| Compound | Space group | Functional | Net moment [μB per atom] |
|---|---|---|---|
| PdO2 | Pnnm | DFT-PBE | 0.0 |
| Ti9Sn2B4S5 | P3m1 | DFT-PBE | 0.0 |
| MgPt(CN)6 | Fm-3m | r2SCAN+rVV10 | 0.0 |
| BeCO3 | P-6 | DFT-PBE | 0.0 |
| WReB2 | I41md | DFT-r2SCAN | 0.0 |
| PtIn2Br6 | Fm-3m | r2SCAN+rVV10 | 0.0 |
| BaGa2Ge2O8 | C2/c | r2SCAN+rVV10 | 0.0 |
| CrPdAs | P4/nmm | DFT-PBE | 1.0 |